Computed values

| Formula | Case | Functional | Remark | C_Q(²H) [MHz] | Quadrupolar asymmetry parameter ηQ |
|---|---|---|---|---|---|
| amorphous InGaZnO4 with a low mass density of 5.24 g cm⁻³ | H atom (of a hydroxyl; nearest O at 1.005 and 1.59 Å; its O has Zn at 1.91 Å (which has 4 O), Zn at 2.03 Å (4 O)) at interstitial H (charge -1; as a hydroxyl; nearest metals Zn at 2.4 Å, Zn at 2.4 Å, Ga at 2.6 Å, In at 2.9 Å and In at 3.5 Å) | r²SCAN | such values missed their lab check, which had only other elements; a learned potential made the glass; it may ionize in a larger cell; metals trap two of the electrons, and in HSE06 such forms are almost never as stable as charge +1 | 0.184 | 0.07 |
| amorphous oxide with a metal composition of In:Ga:Zn = 1:3:2 | H atom (neighbours Ga at 1.57 Å (which has 3 O); nearest O at 2.54 and 2.74 Å) at interstitial H (charge -1; as H on metal; nearest metals Ga at 1.6 Å, Ga at 2.4 Å, Zn at 2.4 Å, Ga at 2.8 Å and Zn at 2.9 Å) | LAK on r2SCAN geometries | such values missed their lab check, which had only other elements; a learned potential made the glass; usually not the lowest form at this charge; includes a lasting rearrangement of the glass | 0.073 | 0.06 |
| amorphous oxide with a metal composition of In:Ga:Zn = 1:1:2 | H atom (neighbours Zn at 1.75 Å (which has 3 O), In at 1.90 Å (4 O), Zn at 1.98 Å (3 O); nearest O at 2.57 and 2.78 Å) at an O vacancy holding two H (charge +2; as one H on metal and a hydroxyl; the missing O was bonded to 1 In and 3 Zn; nearest metals Zn at 2.0 Å, Zn at 2.0 Å, In at 2.1 Å, Zn at 2.4 Å and Zn at 3.6 Å) | r²SCAN | such values missed their lab check, which had only other elements; a learned potential made the glass | 0.041 | 0.72 |
| amorphous oxide with a metal composition of In:Ga:Zn = 5:1:6 | H atom (of a hydroxyl; nearest O at 1.011 and 1.61 Å; its O has Zn at 2.04 Å (which has 5 O), Zn at 2.09 Å (4 O), In at 2.22 Å (6 O)) at an O vacancy holding two H (charge +2; as one H on metal and a hydroxyl; the missing O was bonded to 2 In and 1 Ga; nearest metals Ga at 1.7 Å, In at 2.1 Å, Zn at 3.2 Å, In at 3.3 Å and Zn at 3.4 Å) | LAK on r2SCAN geometries | such values missed their lab check, which had only other elements; a learned potential made the glass | 0.167 | 0.07 |
| amorphous oxide with a metal composition of In:Ga:Zn = 5:1:3 | H atom (neighbours In at 1.88 Å (which has 5 O); nearest O at 2.68 and 2.91 Å) at an O vacancy holding two H (charge 0; as two H on metals; the missing O was bonded to 3 In and 1 Zn; nearest metals In at 1.9 Å, In at 2.5 Å, In at 2.5 Å, Zn at 2.6 Å and In at 3.6 Å) | r²SCAN | such values missed their lab check, which had only other elements; a learned potential made the glass | 0.034 | 0.10 |